First-principles data

| Crystal | Symmetry | Method | Centre wavenumber of the strongest Raman band [cm-1] | Percentage share of the strongest Raman line in the spectrum's area | Scattering efficiency of the strongest Raman-active phonon [×10⁻⁹ per cm per sr] | Spectrally integrated Raman efficiency (all bands) [×10⁻⁹ per cm per sr] | Average ion-clamped dielectric constant | lab value |
|---|---|---|---|---|---|---|---|---|
| monoclinic HfTeO5 | C2/c, no. 15 | r²SCAN | 892 | 50 | 340 | 680 | 4.12 | - |
| T2-MgAl2C2 | - | r²SCAN | 388 | 84 | 690 | 830 | 7.28 | - |
| indium β-alumina (InAl11O17) | - | r²SCAN | 256 | 13 | 5.8 | 45 | 3.07 | - |
| rhombohedral P2TeSe6 | R3, no. 146 | r²SCAN+rVV10 and r²SCAN | 142 | 33 | 22000 | 68000 | 10.29 | - |
| rhombohedral BaSnF6 | R-3, no. 148 | r²SCAN | 575 | 55 | 60 | 110 | 2.33 | - |
| rhombohedral YScIn2O6 | R3, no. 146 | r²SCAN | 382 | 20 | 60 | 300 | 4.23 | - |
| Ge-III | - | r²SCAN | 90 | 24 | 81000 | 340000 | 26.26 | Ge (Fd-3m): electronic permittivity 15.8 |
| orthorhombic La3AlO6 | Cmc2_1, no. 36 | r²SCAN | 360 | 12 | 43 | 350 | 3.89 | - |